Simulation summary

At the PET-MAD-S 1.6 (machine-learned potential) level, WTiZr2Si8 (space group C222, orthorhombic) shows a formation enthalpy of -0.4 eV atom⁻¹. At the PBE level, Nb2VN3 (space group Pmn21) shows a formation enthalpy of -1.1 eV atom⁻¹.